First-principles data

## HfZr₃CN₃ (Amm2), -3.6% [001] uniaxial strain
AM05 results
density of states within about 0.2 eV of the Fermi level: 0.254 states/eV per atom

## AgCu5Sn2 (Pm)
rSCAN results
density of states within about 0.2 eV of the Fermi level: 0.252 states/eV per atom

## AuIn (P-3m1)
TPSS results
density of states within about 0.2 eV of the Fermi level: 0.399 states/eV per atom

## TiTa2NbC4 (P2/m)
DFT (PBE) results
density of states within about 0.2 eV of the Fermi level: 0.326 states/eV per atom

## CoV₂RuO₆ (R3)
DFT (PBEsol) results
density of states within about 0.2 eV of the Fermi level: 0.510 states/eV per atom
spin polarisation near the Fermi level: 98.44 %
largest spin moment on one atom: 0.998 μB

## VPtS4 (P2/m)
LDA (VWN) results
density of states within about 0.2 eV of the Fermi level: 0.437 states/eV per atom
spin polarisation near the Fermi level: 71.54 %
largest spin moment on one atom: 1.002 μB

## D022 TaAl3 (I4/mmm), -1% uniaxial strain along [001]
r2SCAN meta-GGA results
density of states within about 0.2 eV of the Fermi level: 0.136 states/eV per atom

## C54 TiSi₂, (001) biaxial strain, ε = +1.2%
DFT (PBE) results
density of states within about 0.2 eV of the Fermi level: 0.368 states/eV per atom
energy relative to the unstrained cell: 3.946 meV/atom
mean in-plane stress, positive in tension: 3.637 GPa

## Li2PtZn (P4/mmm)
RPBE results
density of states within about 0.2 eV of the Fermi level: 0.354 states/eV per atom

## AgCrSeTe (R3m), -1.5% biaxial strain in the (0001) plane
DFT (PBEsol) results
density of states within about 0.2 eV of the Fermi level: 0.442 states/eV per atom
mean Fermi velocity: 3.800 10⁵ m/s
spin polarisation near the Fermi level: 94.50 %
largest spin moment on one atom: 2.896 μB
energy relative to the unstrained cell: 2.547 meV/atom
mean in-plane stress, positive in tension: -0.879 GPa

## ZrPb (Pm3̄m)
DFT (PBEsol) results
density of states within about 0.2 eV of the Fermi level: 1.425 states/eV per atom

## VSnSe₄, 2D sheet, uniaxial strain of +1% in the sheet plane, transverse to the shortest primitive vector, no Poisson relaxation
DFT (PBEsol) results
density of states within about 0.2 eV of the Fermi level: 0.469 states/eV per atom
energy relative to the unstrained cell: 0.673 meV/atom
uniaxial stress, positive in tension: 0.671 N/m